Q: What does PBE+D3 give for CuGaS2 (copper gallium sulfide) (space group P3m1, trigonal) (-2% (0001) biaxial strain) (remark: doubtful)?
A: The near-Fermi-level density of states (DOS, window half-width ≈ 0.2 eV) is 0.096 states/eV per atom.

Q: What does rev-vdW-DF2 give for Hf2VTiSi4 (space group Pm, monoclinic) (fixed Hf2ZrTiSi4 cell)?
A: The near-Fermi-level density of states (DOS, window half-width ≈ 0.2 eV) is 0.524 states/eV per atom.

Q: What does DFT (PBE) give for B2 AlIr (space group Pm-3m, cubic) (fixed AlCu cell) (remark: doubtful)?
A: The near-Fermi-level density of states (DOS, window half-width ≈ 0.2 eV) is 0.259 states/eV per atom.

Q: What does PBEsol+D3 give for AuCu3-type lanthanum tristannide (remark: doubtful)?
A: The near-Fermi-level density of states (DOS, window half-width ≈ 0.2 eV) is 0.567 states/eV per atom and the mean Fermi velocity ⟨vF⟩ is 6.440 10⁵ m/s.

Task: estimate the DFT (PBE) result for Si3C (space group R3m, rhombohedral) (-3% [0001] uniaxial strain, lateral dimensions fixed).
Answer: near-Fermi-level density of states (DOS, window half-width ≈ 0.2 eV) 0.172 states/eV per atom, mean Fermi velocity ⟨vF⟩ 6.120 10⁵ m/s and longitudinal stress in uniaxial tension (+) or compression (−) -10.00 GPa

Q: What does r2SCAN+D4 give for AuGa2 (space group Fm-3m)?
A: The near-Fermi-level density of states (DOS, window half-width ≈ 0.2 eV) is 0.287 states/eV per atom, the mean Fermi velocity ⟨vF⟩ is 11.65 10⁵ m/s, the G_Hill is 8.01 GPa, the Hill-averaged Young's modulus is 23.33 GPa, the stiffness matrix element C11 is 101.4 GPa and the stiffness matrix element C12 is 82.67 GPa.

Q: What does DFT-LDA give for Fe3CoNi3 (space group Imm2, orthorhombic)?
A: The near-Fermi-level density of states (DOS, window half-width ≈ 0.2 eV) is 1.172 states/eV per atom, the spin polarization near the Fermi level is -42.91 % and the maximum site-projected spin moment is 2.461 μB.

Task: estimate the optB88-vdW result for TaSiC2 (space group R3m, rhombohedral).
Answer: near-Fermi-level density of states (DOS, window half-width ≈ 0.2 eV) 0.384 states/eV per atom and mean Fermi velocity ⟨vF⟩ 3.706 10⁵ m/s

Q: What does DFT-LDA give for CoPt3Si4 (space group Pm) (+1.5% biaxial strain in the (001) plane)?
A: The near-Fermi-level density of states (DOS, window half-width ≈ 0.2 eV) is 0.278 states/eV per atom.

Q: What does DFT (r2SCAN) give for Sr2TiRuO6 (space group P4/mmm, tetragonal) (+3% (001) biaxial strain)?
A: The near-Fermi-level density of states (DOS, window half-width ≈ 0.2 eV) is 0.330 states/eV per atom.

Q: What does r2SCAN+rVV10 give for Cd4SeSTe2 (space group P4/mmm, tetragonal) (remark: doubtful)?
A: The near-Fermi-level density of states (DOS, window half-width ≈ 0.2 eV) is 0.170 states/eV per atom.

Q: What does DFT (r2SCAN) give for Y3PbC (space group Pm-3m, cubic)?
A: The near-Fermi-level density of states (DOS, window half-width ≈ 0.2 eV) is 0.451 states/eV per atom.

Task: estimate the DFT (PBE) result for W3RuN4 (space group P3m1, trigonal).
Answer: near-Fermi-level density of states (DOS, window half-width ≈ 0.2 eV) 0.637 states/eV per atom

Q: What does DFT (PBE) give for In2NAs (space group P3m1, trigonal)?
A: The near-Fermi-level density of states (DOS, window half-width ≈ 0.2 eV) is 0.196 states/eV per atom.

Task: estimate the DFT (r2SCAN) result for L21 ScCu2In.
Answer: near-Fermi-level density of states (DOS, window half-width ≈ 0.2 eV) 0.350 states/eV per atom and mean Fermi velocity ⟨vF⟩ 6.394 10⁵ m/s

Q: What does DFT (PBEsol) give for SrPdGa3 (space group Cmcm, orthorhombic)?
A: The near-Fermi-level density of states (DOS, window half-width ≈ 0.2 eV) is 0.305 states/eV per atom.